Formula, Space group, Case, Functional, Result, measured
tetragonal BiOCl, P4/nmm, "+2% uniaxial strain along [001], other dimensions held", PBE+D3(BJ), lowest optical phonon at the zone centre (negative if imaginary) 68.07 cm⁻¹; mean electronic relative permittivity 6.026; long-wavelength refractive index (mean over directions) 2.455; birefringence (extraordinary less ordinary index) -0.314, "unstrained BiOCl (bismoclite, P4/nmm): size of the birefringence 0.03 (at 589 nm); unstrained BiOCl (tetragonal, E0_1 type, P4/nmm): refractive index 2.15 (at 589 nm)"
hexagonal Ag9InSn2, "P-6m2, No. 187", -, PET-OMat-S (machine-learned potential), lowest optical phonon at the zone centre (negative if imaginary) 10.26 cm⁻¹, -
monoclinic HfNb3O8, "C2/m, No. 12", -, PET-OMat-S (machine-learned potential), lowest optical phonon at the zone centre (negative if imaginary) -182.4 cm⁻¹, -
tetragonal TaAs, "I41md, No. 109", (001) in-plane biaxial strain of -0.75%, DFT-LDA, lowest optical phonon at the zone centre (negative if imaginary) 128.2 cm⁻¹, -
marcasite FeTe2, Pnnm, "-3% uniaxial strain along [010], other dimensions held", GGA-PBE, lowest optical phonon at the zone centre (negative if imaginary) 112.8 cm⁻¹, -
rock-salt ZrN, -, "+2.4% biaxial strain in (001), no Poisson relaxation", PET-MAD-S 1.6 (machine-learned potential), lowest optical phonon at the zone centre (negative if imaginary) 413.9 cm⁻¹, -
orthorhombic ordered Si1.5Ge0.5C, "Cmc21, No. 36", -, PET-MAD-S 1.6 (machine-learned potential), lowest optical phonon at the zone centre (negative if imaginary) 99.11 cm⁻¹, -
cubic ordered RuGe0.5Si0.5, "Fm-3m, No. 225", -, r²SCAN, lowest optical phonon at the zone centre (negative if imaginary) 182.8 cm⁻¹, -
Nb3W3C2N4, Cm, -, SevenNet-0 (machine-learned potential), lowest optical phonon at the zone centre (negative if imaginary) 49.17 cm⁻¹, -
monoclinic SnPtS2Se2, "Pm, No. 6", at 8 gigapascals, PET-OMat-S+D3(BJ) (machine-learned potential), lowest optical phonon at the zone centre (negative if imaginary) 96.73 cm⁻¹, -
trigonal LiBSe2, "P3m1, No. 156", (0001) in-plane biaxial strain of -1.5%, revPBE+D3(BJ), lowest optical phonon at the zone centre (negative if imaginary) 56.86 cm⁻¹, -
trigonal InAlNSb, "P3m1, No. 156", +1% axial strain in the [0001] direction, DFT-LDA, lowest optical phonon at the zone centre (negative if imaginary) 63.85 cm⁻¹, -
trigonal Cd4Zn2S5Te, "P3m1, No. 156", at 0.5 gigapascals, GGA-PBE, lowest optical phonon at the zone centre (negative if imaginary) 24.73 cm⁻¹, -
rhombohedral ordered Cd0.5Zn0.5Te, "R3m, No. 160", (0001) in-plane biaxial strain of -2.4%, GGA-PBE, lowest optical phonon at the zone centre (negative if imaginary) 31.47 cm⁻¹, -
rock-salt AlN, -, +2% axial strain in the [111] direction, PBE+D3, lowest optical phonon at the zone centre (negative if imaginary) 437.0 cm⁻¹, -
orthorhombic SnO, "Pmn21, No. 31", "+1% uniaxial deformation along [001], cell otherwise fixed", PBE+D3(BJ), lowest optical phonon at the zone centre (negative if imaginary) 95.58 cm⁻¹, -